Computed values

PBEsol on HSE06 geometries gives Cu on Y's site in cubic Y2O3 (Ia-3) (charge +1, spin 1/2, on the Y site with 6 O at a mean 2.28 Å, about C1 symmetry, nucleus: O with 1 Cu at 1.91 Å and 3 Y at 2.35 to 2.74 Å, 3.05 Å from the atom with the most spin) an isotropic part of the ¹⁷O hyperfine tensor of -4.33 MHz, an axial component of the ¹⁷O hyperfine tensor, (A∥ − A_iso)/2 of -10.8 MHz, a C_Q(¹⁷O) of -7.06 MHz and an integrated spin magnetization in the atom's Voronoi volume of 0.073 electrons.
r²SCAN+rVV10 predicts that nonpolar layered hexagonal Al0.67Sc0.33N with its layers held flat and titanium substituting for 8.33% of the cations and carbon for 8.33% of the anions (stress-free, Al28Sc16Ti4C4N44 SQS supercell, one configuration) (remark: not checked against measurements) has a ΔE relative to wurtzite of 59.9 meV per formula unit.
HISS + transition-state theory with a kT/h prefactor predicts that a Ga dangling bond (backed by three N) near the interface of SiO2 on the polar faces of Al0.25Ga0.75N (0.6 Å into the Al0.25Ga0.75N from interface 1, the metal face, (0001), of Al0.25Ga0.75N against SiO2, total charge 0, reaction: among the atoms of Ga-H + NH3, a step that breaks Ga-H, Ga-O and N-H and forms Al-N, Al-H, Ga-O and H-H) (remark: one path at one site in one model; a more direct path may be much lower; the H2 is bound to the site; not checked against measurements) has an order of magnitude, log10(k/s⁻¹), of the forward rate with zero-point vibrational energy correction at 125 °C of -12.0, an order of magnitude, log10(k/s⁻¹), of the forward rate with zero-point vibrational energy correction at 400 °C of -1.6, a log10 k_r (s⁻¹, ZPE-corrected, T = 125 °C) of 4.1 and a log10 k_r (s⁻¹, ZPE-corrected, T = 400 °C) of 7.9.
DD-r²SCAN gives the Ti_Al–Ge_Al center in wurtzite aluminum nitride (lowest-energy structure taken separately for each charge) (remark: the pair may not be bound; not checked against measurements) a P_min (q = +2, E_F at VBM), lowest principal value of the elastic dipole tensor P_ij (P > 0 for expansion) of -1.3 eV, an elastic dipole tensor, middle principal component, q = +2, E_F at VBM, positive if the defect expands the lattice of -0.3 eV and a maximum eigenvalue of the elastic dipole tensor P_ij for q = +2 and E_F = E_VBM (positive = expansive) of 14.8 eV.